Simulation summary

## interstitial H near the interface of pseudomorphic Si0.75Ge0.25 on Si(001), 6.8 Å into Si from interface 1, 2 Si bonds at q = +1, 1 Si bonds at q = -1
HSE06 hybrid DFT results
remark: one site in one model; a metastable level; this method missed its lab check; includes rebonding
vertical CTL from q = -1 to q = 0 with respect to the Si0.75Ge0.25 VBM: 0.06 eV
lattice relaxation energy following the vertical -1 → 0 transition: 0.31 eV
ΔQ = (Σ mi ΔR_i²)^½ between charge states 0 and -1: 5.7 amu^½ Å